DFT results

DFT-PBEsol run on ZnCoY2(110) slab (#123), 7.2 Å slab finished: mean distance to the nearest neighbour = 2.814 Å, distance between the film's outermost nuclei = 4.786 Å, shortest distance between two atoms = 2.615 Å
PBEsol+SOC run on TaNbMoMn (P4mm), (110) surface, 6.6 Å film finished: net moment = 0.49 μB/atom
DFT-HSE06 run on Ga3InSb4 (#25), point defect As_Sb (next to 4 Ga), substitution level 1/16 finished: theoretical widest gap near the Fermi level = 0.432 eV, theoretical gap between filled and empty levels = 0.432 eV; vs measured: undoped Ga0.75In0.25Sb (alloy, F-43m): band gap 0.5 eV (polycrystal, 300 K, electrical and optical)
HSE12s run on Zn6AgAu8(10-11) slab (#148), 11.9 Å slab finished: theoretical band gap = 0.00 eV
DFT-HSE06 run on Zn5STe4(100) slab (#44), 4.2 Å slab finished: ionization energy = 6.11 eV
DFT-PBEsol run on LaPdGaAl (R3m) finished: density of states within about 0.4 eV of the Fermi level = 0.694 states/eV per atom
DFT-HSE06 run on Sr2SiS4 (#40), neutral point defect V_S (3-fold site), relative to the pure elements, supercell of 28 atoms finished: defect formation energy = 3.11 eV
DFT-HSE06 run on PtTi3O (#140) finished: energy of formation = -1.59 eV/atom